DFT results

At the r²SCAN level, LaY2Ni4In2 [C2/m] shows a mean Bader atomic volume of lanthanum of 23.2 Å³, a mean Bader atomic volume of yttrium of 16.6 Å³, a mean Bader atomic volume of nickel of 18.9 Å³ and a mean Bader atomic volume of indium of 24.2 Å³.

According to r2SCAN+rVV10, Y3InTe6 [Cmc21] has a ratio of bulk to shear moduli (K/G) of 2.05, a longitudinal wave velocity of 3.57 km/s, a shear-wave speed c_s of 1.94 km/s, an average elastic wave velocity v_m of 2.16 km/s, a T_Debye of 201 K and a glass limit of κ_lat of 0.40 W m-1 K-1.

According to r²SCAN, Ni₂InSeS₂ [Cc] has a K_0 of 64 GPa.

According to r2SCAN+rVV10, Bi₂SeSI₂ [Pm] has a selenium electric field gradient (V_zz) of -4.75 ×10²¹ V/m², an electric field gradient asymmetry η at the selenium nucleus of 0.15, a sulfur electric field gradient (V_zz) of -3.55 ×10²¹ V/m², an electric field gradient asymmetry η at the sulfur nucleus of 0.41, a magnitude of C_Q(S) of 5.95 MHz and a highest nuclear quadrupole resonance frequency of sulfur of 3.06 MHz.